DFT results

According to r2SCAN, a (100)-oriented surface of LaPd5Al2 in #139 (6.2 Å thick film) has an average nearest-neighbor distance ⟨d_NN⟩ of 2.615 angstrom, a distance between the top and bottom atomic planes of the slab of 4.431 angstrom and a minimum interatomic distance of 2.463 angstrom.
At the HSE12 level, a neutral vacancy on the cadmium sublattice (VCd) (site 2 of 5) in Cd5ZnS4Se2 in #8 (periodic cell with 24 atoms) (remark: doubtful) shows a total spin magnetic moment of the cell of 2 μ_B.
At the PBEsol level, Cu8Zn4Al7Ga in #42 shows an atomic volume of 14.3 Å³ per atom.
According to r2SCAN+D3(BJ), chlorine incorporated on the tellurium sublattice (ClTe) in skippenite (Bi2Se2Te) (14.3% Cl doping) has a lattice constant a of 4.243 angstrom, a unit cell dimension c of 29.78 angstrom, an average nearest-neighbor distance at the 6-coordinate dopant site of 3.245 angstrom and a relative change in mean atomic volume of 0.421 %.
According to PBEsol, zinc incorporated on the nickel sublattice (ZnNi) in Zr4NiGa in #97 (1 out of 4) has a substitution energy of 0.38 eV.
According to PET-OMat-S (machine-learned potential), CsLuTe2 in #194 has a single-crystal elastic constant C44 of 16.58 GPa, a VRH Poisson's ratio of 0.255, a longitudinal sound speed in the polycrystalline material of 2.837 km s⁻¹, an isotropic aggregate V_S of 1.627 km s⁻¹ and a Debye temperature from elastic constants of 158.9 K.
At the r2SCAN level, LaYBiTe in R3m shows a lattice constant a of 4.535 angstrom and a unit cell dimension c of 22.21 angstrom.
At the PBEsol level, a neutral vacancy on the silicon sublattice (VSi) in SrSi2-type BaSi2 (Ba-rich case, periodic cell with 48 atoms) shows an E_f of 0.41 eV.
According to EV93, a (101)-oriented slab of MgSc4Ag (thickness t ≈ 13 Å) has a workfunction of 2.83 eV.
At the HSE12s level, In3Ga3AsSb5 in Cm shows a DOS within ~0.4 eV of E_F of 0.040 states/eV per atom.
At the EAM (force field) level, Cu8Au in #71 shows a Debye temperature from elastic constants of 232.4 K.
According to r2SCAN+D3(BJ), iridium incorporated on the zirconium sublattice (Ir_{Zr}) in cubic ZrV2O7 in #205 (1 out of 4) has a total spin magnetic moment of the cell of 1 μ_B and a largest on-site spin moment of 0.483 μ_B.
According to MS-B86bl, a (001)-oriented surface of AuAg in #74 (10.1 Å thick film) (remark: doubtful: it includes the strain energy of another functional's geometry) has a surface energy γ of 0.95 J m⁻².
According to r2SCAN+SOC, Mo substituting for Zr in Zr3O in P6322 (1 in 18) (remark: doubtful: it includes the strain energy of another functional's geometry) has a substitution energy of 1.67 eV.
According to PBEsol, Y substituting for U in URuSi in Pnma (1 in 8) (remark: doubtful: the cells may be in different spin or electronic states, so their differences needn't come from the stated change) has a DOS within ~0.4 eV of E_F of 1.342 states/eV per atom.
At the LDA level, a neutral zinc-on-zirconium antisite defect (ZnZr) in Zr2Zn3 in #127 (periodic cell with 30 atoms) shows a DOS within ~0.4 eV of E_F of 0.605 states/eV per atom.
At the r2SCAN level, a neutral vacancy on the iron sublattice (VFe) (site 4 of 4) in Fe15Co in #221 (periodic cell with 32 atoms) shows a DOS within ~0.4 eV of E_F of 0.689 states/eV per atom, a near-E_F spin polarization of -60.12 %, a total spin magnetic moment of the cell of 81.09 μ_B and a largest on-site spin moment of 2.957 μ_B.
According to PBEsol, the (110) surface of HfTa4Ir5 in P4/mmm (6.1 Å film) has a workfunction of 4.60 eV.
According to PET-OMat-S (machine-learned potential), the neutral barium self-interstitial (Ba_{i}) in BaMgAgGa in #160 (supercell size: 32 atoms, reference: pure elements) (remark: doubtful) has an E_f of 1.05 eV.
According to HSE06, the (110) surface of RuPt2Ni2Al5 in P4mm (4.2 Å film) (remark: doubtful: it includes the strain energy of another functional's geometry) has a surface energy γ of 1.73 J m⁻².
At the HSEsol level, a neutral Cs vacancy in CsRhSe2 in P-3m1 (36-atom cell) (remark: doubtful) shows a total spin magnetic moment of the cell of 1 μ_B.
According to PET-OMat-S (machine-learned potential), a neutral gold-on-nickel antisite defect (AuNi) in TbNi4Au in #216 (supercell size: 24 atoms, reference: pure elements) has an E_f of -0.18 eV.
According to PET-OMat-S (machine-learned potential), MgZn3In4As4Se4 in #160 has a bulk modulus of 49 GPa.
According to r2SCAN+D3(BJ), Ca4Ag4Te4I3Cl in #8 (remark: doubtful: the cell and its end members may not have kept one structure) has a mixing enthalpy with respect to R-3m CaAgTeI and R-3m CaAgTeCl of 8.166 meV per atom.